| Compound | System | Theory | Remark | Quadrupole coupling C_Q of ¹⁷O [MHz] | Field-gradient asymmetry η |
|---|---|---|---|---|---|
| amorphous mixed oxide of indium, gallium and zinc in the atomic proportions 1:3:2 | O atom (bonded to 2 Ga and 1 Zn; 3.22 Å from the defect) at an O vacancy (charge +2; the missing O was bonded to 3 Ga; nearest metals Ga at 1.7 Å, Ga at 1.9 Å, Zn at 3.1 Å, Zn at 3.3 Å and Ga at 3.4 Å) | r²SCAN | such values missed their lab check; a learned potential made the glass; includes a lasting rearrangement of the glass | 3.89 | 0.53 |
| InGaZnO4 in the amorphous phase | O atom (bonded to 1 In, 1 Ga and 2 Zn; 2.39 Å from the defect) at an O vacancy holding one H (charge +1; as H on metal; the missing O was bonded to 1 In, 2 Ga and 1 Zn; nearest metals Zn at 2.0 Å, Ga at 2.2 Å, In at 2.3 Å, Zn at 3.3 Å and Ga at 3.4 Å) | r²SCAN | such values missed their lab check; a learned potential made the glass; includes a lasting rearrangement of the glass | 3.65 | 0.45 |